First-principles data

When GaN(0001) after 5.7 HCl per nm² adsorb on a surface having three Ga–NH₂ and one Ga–NH₃ per four top-layer Ga atoms (lateral cell area of 1.05 nm²) is calculated with r2SCAN+rVV10 (remark: a rebuilt layer, which a real surface needn't reach; the polar slab has an unscreened field), the avg. Bader partial charge prior to modification, surface N binding 1 added H is -1.66 e, the ⟨q_Bader⟩ after modification, surface N coordinated by 1 added H is -1.50 e, the pre-modification average N–Ga back-bond distance (bonds that remain unbroken) at surface N sites that bind 1 added H is 1.940 Å and the mean d(N–Ga) of intact back bonds, post-modification, surface N with 1 added H is 1.947 Å.
We ran r2SCAN on interstitial boron (Bᵢ) in V₂N (P3̄1m) (other low-energy B position, 6 V + 2 N coordination, distance to nearest ideal V site 1.96 Å) and found that its Bader charge on B is -1.31 e and its V_Bader(B) is 9.7 Å³.
We ran harmonic transition-state theory on r2SCAN+rVV10//rev-vdW-DF2 on Al(CH₃)₂Cl* ⟶ Al(CH₃)Cl* + CH₃* on Al/Sc-terminated Al₃Sc(111) with a Cp areal density of 3.0 per nm² (simulation cell of 2.03 nm² in the surface plane) (remark: the same calculation in rev-vdW-DF2 missed its lab check on clean surfaces' barriers; the surface itself rearranges; may include a further rebuilding of the surface; may be too fast, as any rise to the separated fragments isn't counted) and found that its log10 of the forward rate coefficient in s⁻¹ at 200 °C is 3.3, its log10 of the forward rate coefficient in s⁻¹ at 300 °C is 4.8 and its log10 of the forward rate coefficient in s⁻¹ at 400 °C is 5.9.
When V_O with added H near the a-HfO₂/a-SiO₂ interface (0.8 Å into the a-SiO₂ from interface 1) is calculated with TASK (remark: one site in one model; a metastable level in HSE06; includes a wider rearrangement of the stack; the same calculation in HSE06 missed its lab check), the thermodynamic charge-state transition energy (0/-1) measured from the valence band top of amorphous HfO₂ is 2.62 eV.
We ran r2SCAN on HSE06 geometries on the sulfur-gallium pair (S_Ge–Ga_Ge) in Ge (at the measured lattice, charge 0, spin 1/2, about C3v symmetry, nucleus: Ga with 3 Ge at 2.43 Å and 1 S at 2.52 Å, part of the defect, 4.03 Å from the atom with the most spin) (remark: the cell is far too small for this state; sensitive to the k-mesh) and found that its site spin magnetisation (Voronoi-cell integration) is 0.011 electrons.
We ran ωB97M-V/SMD//B3LYP-D4 on the aqueous cleavage of the B-O bond of BF2-OSi(OH)3 (a cluster model of borosilicate glass) by HO2⁻ (keeping its O-O bond) (3 extra explicit H2O, [etchant] = 1 M, associative pathway) (remark: this method missed its lab check; the change with temperature is unreliable; rough, as its top isn't a saddle) and found that its activation free energy at 80 °C (largest rise from the reactants or any earlier minimum) is 110.3 kJ mol⁻¹ and its per-bond log10 TST rate (rate in s⁻¹) for 1 M etchant at T = 80 °C is -3.4.
When magnesium incorporated on the silicon sublattice (Mg_Si) in 4H-SiC (P6₃mc) (4H polytype, charge +1, C3v symmetry, local vibrational mode: the highest of 3, mostly of atoms other than the defect's Mg, 2-fold degenerate, in a phonon gap) is calculated with PBEsol at r2SCAN's lattice (remark: its lab check passed, but had no case like this), the harmonic frequency is 651 1/cm.
When N on O's site near the interface of Al2O3 on GaN(0001) (1.1 Å into the amorphous Al2O3 from interface 2, the N face, (000-1), of GaN against Al2O3, at a site bonded to 3 Al, Fermi level at the VBM of GaN, against N2 molecules and O2 molecules) is calculated with HISS (remark: one site in one model; not checked against measurements), the E_form(q = +1) is 4.06 eV, the E_form(q = 0) is 4.91 eV and the E_form(q = -1) is 7.24 eV.
We ran binary-encounter-Bethe (BEB) theory on G0W0 levels//ωB97X-D3(BJ) on gaseous AsH(NH2) (name: amidohydridoarsenic) (remark: not checked against measurements) and found that its total electron ionization cross section at 50 eV is 7.43 Å², its total electron ionization cross section at 70 eV is 7.54 Å², its total electron ionization cross section at 100 eV is 7.09 Å², its total electron ionization cross section at 200 eV is 5.37 Å², its total electron ionization cross section at 500 eV is 3.04 Å² and its total electron ionization cross section at 1000 eV is 1.81 Å².
We ran r2SCAN on HSE06 geometries on the zirconium-fluorine pair (Zr_Hf–F_O) in ferroelectric orthorhombic HfO₂ (charge 0, spin 1/2, on the O site with 3 Hf at a mean 2.10 Å, about C1 symmetry, nucleus: Zr with 6 O at 2.10 to 2.38 Å and 1 F at 2.21 Å, part of the defect and with the most spin) (remark: hardly checked against measurements for such a metal; much of the isotropic part may be the PAW potential's error; the isotropic part is numerically unsure by about 3 MHz; the electron may be partly the host's own; the orbital term is left out, and may be large; the isotropic part lacks core polarization; in a test radical the isotropic part was over 25% off the all-electron value) and found that its isotropic ⁹¹Zr HFCC is 82.4 MHz.
We ran r2SCAN+rVV10 on a ferroelectric Pca2_1 Hf₀.₅Zr₀.₅O₂(001) film sandwiched between Ti-terminated TiN(111) electrodes under short-circuit conditions (8 cation planes thick, ordered alloy, rock-salt TiN strained to fit the film, abrupt single-domain model, polarization counted from cubic fluorite, with Ta in place of the metal of the electrode's first plane at its top interface, polarized away from the top interface, at the interface that the polarization points away from) (remark: not checked against measurements; the film became distorted at an interface) and found that its film–electrode spacing, measured from the outermost cations to the first electrode plane is 2.83 Å, its Δz_buckling (first electrode layer) is 0.20 Å, its areal Bader charge density of the nearer half of the electrode is 5.19 e/nm², its mean Bader charge q_Bader of the film's outermost O is -1.34 e and its maximum height of the film's O atoms above its outermost cation plane is 1.60 Å.
When the etch step *AlF + *O + HF(g) + HF(g) → *AlF-F + *O-H + HF(g), where F is shared with Al (HF splitting its H-F bond over AlF and O, with a second HF as the proton's relay) on fluorinated α-Al₂O₃(11̄02) with 8.2 terminal and 8.2 bridging F per nm² (at a site with one Al that starts bonded to O at 1.83, O at 1.85, O at 1.88, O at 1.94, O at 2.00 and F at 1.93 Å, 1.22 nm² cell) is calculated with rev-vdW-DF2//r2SCAN+rVV10 (remark: not checked against measurements; the surface is metastable, as it has a lower form), the total binding energy of the two coadsorbed reactants relative to the free molecules and surface (negative if bound) is -1.99 eV.
We ran ωB97M-V//ωB97X-D3(BJ) on the gas-phase dissociative ionization Pt(NH₂)(acac) + e⁻ → Pt(NH₂)⁺ + acac + 2 e⁻ (acac: acetylacetonato) (remark: not checked against measurements) and found that its thermochemical threshold E_th(0 K) is 11.77 eV.
When antipolar orthorhombic (Pbca) Hf0.5Zr0.5O2 with Al on 3.12% of the cation sites and H on 1.56% of the anion sites (stress-free, one quasi-random Zr16Hf15AlO63H cell) is calculated with LDA (remark: not checked against measurements), the energy above the polar orthorhombic phase (Pca2_1) is -10.1 meV per formula unit.
We ran r2SCAN on Sc on Al's site next to Ti on Al's site in wurtzite AlN (P63mc) (in its lowest form at each charge) (remark: not checked against measurements) and found that its lowest eigenvalue of the elastic dipole tensor in charge state 0 (positive for lattice expansion) is 8.0 eV, its second-largest principal component of the elastic dipole tensor for charge state 0 (positive if the defect expands the lattice) is 18.2 eV and its highest principal component of the elastic dipole tensor, P_max (charge state 0, positive for expansion of the host) is 19.9 eV.
When Mn on Hf's site in HfZrO4 (Pc) (polar orthorhombic phase, Hf and Zr in alternate (001) planes, charge 0, spin 3/2, about C1 symmetry, nucleus: Zr with 7 O at 2.03 to 2.31 Å, 3.38 Å from the atom with the most spin) is calculated with DD-PBE0 on HSE06 geometries (remark: not checked against measurements), the ⁹¹Zr quadrupole coupling constant C_Q is -26.5 MHz.
We ran PBEsol on HSE06 geometries on cadmium incorporated on the germanium sublattice (Cd_Ge) in argutite (GeO₂) (charge 0, spin 1, about D2h symmetry, nucleus: O with 3 Ge at 1.88 to 1.89 Å, 4.36 Å from the atom with the most spin, mean of 2 alike) (remark: not a gapped ground state in this method) and found that its a_iso(¹⁷O) is -4.19 MHz, its anisotropic part b of the ¹⁷O hyperfine interaction (A∥ = a_iso + 2b) is -2.64 MHz, its ¹⁷O nuclear quadrupole coupling e²Qq/h is 7.75 MHz and its site spin magnetisation (Voronoi-cell integration) is 0.034 electrons.
When interface diffusion of Au along the Cu(111)‖3C-SiC(111) coincidence interface (Si-terminated 3C-SiC) (13:9 surface unit cells, twist angle 13.9°, in-plane strain in SiC of -1.4% and -1.4%) is calculated with RPBE (remark: the same calculation in r2SCAN missed its lab check; an idealized interface), the segregation energy relative to the most stable site in bulk Cu (negative = favourable) is -0.40 eV.
We ran r2SCAN+rVV10 on Ba/Nb co-doped tetragonal Hf₀.₅Zr₀.₅O₂ (P42/nmc) with 6.25% Ba and 12.5% Nb on the cation sites (unstressed, disorder represented by a single Hf₁₃Zr₁₃Nb₄Ba₂O₆₄ quasirandom cell) (remark: this method missed its lab check; the tetragonal cell is distorted, and is tetragonal only on average) and found that its energy above the polar orthorhombic phase (Pca2_1) is 4.7 meV per formula unit.
We ran PBEsol on rescaled r2SCAN geometries on a free-standing 0.21 nm thick (01-12) film of Pt₂Al₃ (P3̄m1) (3-monolayer film, J ∥ [011̄1̄], 300 K) (remark: not checked against measurements) and found that its width-normalised Sharvin conductance G_Sh/W is 0.774 G₀/nm, its ballistic conductance per unit cross-sectional area is 0.284 ×10¹⁵ S/m², its per-area ballistic conductance ratio (G/A)/(G/A)_bulk is 0.637 and its σ/σ_bulk (same constant τ) is 0.324.
When the band of the rock of CH3 bonded to Al (mixed with the rock of CH3 bonded to Ga; the highest in wavenumber of 4 such; one mode per cell) at the reacting site before the step AlMe2* → AlMe* + Me* (earlier: AlMe3 monomer dissociates at its bond to Me) on bare amorphous InGaZnO4 (1.2 nm² cell) is calculated with PBEsol (remark: such values missed their lab check in r2SCAN+rVV10; one small patch, and a learned potential made the glass), the harmonic vibrational frequency is 716 1/cm.
We ran transition-state theory on PBEsol on an isolated Ge adatom on Ru(101̄0) (remark: the same calculation in r2SCAN+rVV10 missed its lab check on barriers) and found that its site-to-site jump frequency per path along the second-easiest direction at 25 °C is 5.3e-08 s⁻¹, its site-to-site jump frequency per path along the second-easiest direction at 100 °C is 0.00048 s⁻¹, its site-to-site jump frequency per path along the second-easiest direction at 250 °C is 16 s⁻¹ and its site-to-site jump frequency per path along the second-easiest direction at 400 °C is 5000 s⁻¹.
We ran DD-RSH-CAM on copper incorporated on the aluminum sublattice (Cu_Al) in GaAl₃P₄ (P4̄3m) (ordered alloy) and found that its nearest-neighbor Cu-P distance (charge state 0) is 2.34 Å, its Cu off-site displacement, q = 0 is 0.11 Å, its nearest-neighbor Cu-P distance (charge state -1) is 2.38 Å, its Cu off-site displacement, q = -1 is 0.01 Å, its nearest-neighbor Cu-P distance (charge state -2) is 2.34 Å and its Cu off-site displacement, q = -2 is 0.01 Å.
When an intermediate of the gas-phase protolysis PtF5I + HI → PtF4I2 + HF (triplet, whose only reacting bonds are the old Pt-F and the new H-F) is calculated with ωB97X-D3(BJ), the separation of the hydrogen and fluorine atoms between which the reaction forms a bond is 0.96 Å and the Mayer bond order for the hydrogen–fluorine bond established in the course of the reaction is 0.87.
We ran r2SCAN+rVV10//rev-vdW-DF2 on the transfer of one hydrogen atom from AlH(CH₃)₂* to the surface, leaving Al(CH₃)₂*, on Cl-modified RhAl(110) (Al/Rh-terminated, 5.9 preadsorbed Cl/nm²) (simulation cell of 1.01 nm² in the surface plane) (remark: the same calculation in rev-vdW-DF2 missed its lab check on clean surfaces' barriers; the layer rearranges into a higher form than its reference, and a lower one may exist) and found that its reverse barrier referenced to the products adsorbed separately is 0.24 eV and its transition-state energy referenced to the vapour-phase reactant is -2.49 eV.
We ran transition-state theory on r2SCAN+rVV10 on the reaction Co(CO)3(NO) → Co(CO)2(NO)* + CO (neutral ligand's displacement) on SiO₂(101) surface (α-cristobalite) bearing 4.9 OH/nm² as single silanols (1.63 nm² slab cell) (remark: not checked against measurements) and found that its log10 k (s⁻¹) for barrier crossing from the adsorbed state, 300 °C is 1.5 and its log10 k (s⁻¹) for barrier crossing from the adsorbed state, 400 °C is 3.3.
We ran r2SCAN on an O atom (bonded to 2 Ga and 1 Zn; 3.24 Å from the defect) at an O vacancy (charge 0; the missing O was bonded to 2 Ga and 1 Zn; nearest metals Ga at 1.4 Å, Ga at 1.5 Å, Zn at 2.1 Å, Zn at 3.1 Å and Ga at 3.1 Å) in amorphous Ga-Zn oxide (Ga:Zn = 2:1) (remark: not checked against measurements; a learned potential made the glass; with the core hole its sign may differ) and found that its O 1s XPS binding energy shift (initial-state approximation) referenced to the mean of all O sites in the defect-free film is -0.13 eV and its O 1s binding energy shift in the initial-state approximation, relative to the same atom without the defect is -0.07 eV.
When an O atom (bonded to 3 In; to 4 In without the defect; 1.77 Å from the defect) at an O vacancy (charge +2; the missing O was bonded to 2 In and 1 Ga; nearest metals Ga at 2.1 Å, In at 2.4 Å, In at 2.4 Å, Zn at 2.9 Å and In at 3.5 Å) in amorphous In-Ga-Zn oxide (In:Ga:Zn = 10:1:1) is calculated with r2SCAN (remark: such values missed their lab check; a learned potential made the glass), the ¹⁷O C_Q is 4.18 MHz and the quadrupolar asymmetry parameter η_Q is 0.35.
When a Zn atom (neighbours O at 1.90 and 1.92 Å; H at 1.75 Å; nearest metal Zn at 2.69 Å; 1.54 Å from the defect) at an O vacancy holding one H (charge 0; as H on metal; the missing O was bonded to 1 Ga and 3 Zn; nearest metals Zn at 1.5 Å, Zn at 1.9 Å, Zn at 2.3 Å, Ga at 2.5 Å and In at 3.6 Å) in In-Ga-Zn oxide (amorphous, 1:3:6 metal atomic ratio) is calculated with r2SCAN (remark: a learned potential made the glass; it may ionize in a larger cell; this form is never the stable one in HSE06), the local s spin magnetization inside the PAW sphere is 0.055 electrons, the l = 1 projected spin population in the atom's PAW augmentation sphere is 0.059 electrons and the local d spin magnetization in the PAW sphere is 0.009 electrons.
We ran HSE06 on r2SCAN geometries on an In atom (with a share of the trapped electrons; neighbours O at 2.14, 2.16 and 2.16 Å; H at 2.01 Å; nearest metal Zn at 2.76 Å; 1.71 Å from the defect) at an O vacancy holding one H (charge -1; as H on metal; the missing O was bonded to 4 In; nearest metals In at 1.7 Å, In at 2.4 Å, In at 2.5 Å, In at 2.5 Å and Zn at 2.8 Å) in amorphous In-Zn oxide (In:Zn = 2:1) (remark: such values missed their lab check, which had only other elements; a learned potential made the glass; it may ionize in a larger cell; metals trap two of the electrons, and in HSE06 such forms are almost never as stable as charge +1; includes a lasting rearrangement of the glass; the sign means little, as η is near 1) and found that its indium-115 quadrupolar coupling C_Q is -212 MHz and its quadrupolar asymmetry parameter η_Q is 0.94.
We ran PBE0-D3(BJ)/SMD//B3LYP-D4 on the Ta-N bond-breaking reaction in wet etching of an oxidized tantalum nitride surface (modeled as the cluster TaO(OH)₂-NHTaO(OH)₂) by aqueous OH⁻ (microsolvated by 3 additional H2O, c(etchant) = 1 mol/L, bond hydrolysis) (remark: this method missed its lab check; the change with temperature is unreliable; the metal has fewer neighbors than in many solids, so may react far more easily than its film; the metal may hold too few waters; ωB97M-V's barriers on metals are below measured ones; forms with a further bridge, which can be much lower, were left out) and found that its per-bond log10 TST rate (rate in s⁻¹) for 1 M etchant at T = 80 °C is 7.3.
When interstitial Be in TiAlN2 (I41/amd) (an ordered alloy) is calculated with r2SCAN (remark: not checked against measurements), the heat of solution of Be from bulk beryllium is 4.59 eV.